Calculated properties

| Formula | Symmetry | System | Functional | Remark | Result |
|---|---|---|---|---|---|
| AgTe2S | Cm, monoclinic | - | DFT-r2SCAN | doubtful | electron-phonon coupling strength λ 1.732 |
| intermetallic CaAg2La | Fm-3m, cubic | fixed CaMg2La cell | DFT-r2SCAN | - | electron-phonon coupling strength λ 0.763; electronic mean free path at T = 300 K 3.145 nm |
| barium strontium tin germanide BaSrSnGe | Amm2, orthorhombic | - | DFT-r2SCAN | - | electron-phonon coupling strength λ 0.216; electronic mean free path at T = 300 K 9.287 nm |
| vanadium aluminum carbide MAX phase | - | (10-10)-plane biaxial strain: -1.5% | DFT-PBEsol | - | electron-phonon coupling strength λ 0.257; electronic mean free path at T = 300 K 8.650 nm |
| intermetallic AuSn | P21/m, monoclinic | - | DFT-r2SCAN | - | electron-phonon coupling strength λ 0.800; electronic mean free path at T = 300 K 7.114 nm |
| intermetallic Y3Ir2Zn | P4/mmm, tetragonal | fixed Y3Ir2Au cell | DFT-PBEsol | doubtful | electron-phonon coupling strength λ 0.288 |
| intermetallic Zr3Al | Pmmn, orthorhombic | fixed Zr3Sn cell | DFT-r2SCAN | - | electron-phonon coupling strength λ 0.710; electronic mean free path at T = 300 K 1.935 nm |
| intermetallic HfNi4Cu | F-43m, cubic | - | DFT-r2SCAN | - | electron-phonon coupling strength λ 0.175; electronic mean free path at T = 300 K 8.875 nm |